Calculations on a Zn atom (neighbours O at 1.96, 1.96 and 1.99 Å; H at 1.60 Å; nearest metal Ga at 2.91 Å; 1.6 Å from the defect) at an O vacancy holding two H (charge 0; as two H on metals; the missing O was bonded to 3 In and 1 Zn; nearest metals Zn at 1.9 Å, In at 2.2 Å, In at 2.2 Å, In at 2.3 Å and Zn at 3.0 Å) in a-InGaZnO4 with r2SCAN ΔSCF (remark: not checked against measurements; a learned potential made the glass) yield a XPS chemical shift ΔEb of the Zn 2p level relative to its mean in the defect-free film of 0.41 eV.